According to PET-OMat-S (machine-learned potential), Nb2Ni2GeSi in Pmc21 (remark: without LO-TO splitting) has a top zone-centre optical mode of 399 cm-1. At the GGA-PBEsol level, Ti3MnPt12 in Im-3m (on the lattice of MnCr3Pt12) shows a K_0 of 291 GPa. At the MS2 level, Mo in Fd-3m shows a DOS near E_F (about ±0.2 eV) of 1.397 states/eV per atom. According to GGA-PBEsol, CoPtPd2Si4 in Pm has a formation energy of -0.67 eV atom⁻¹.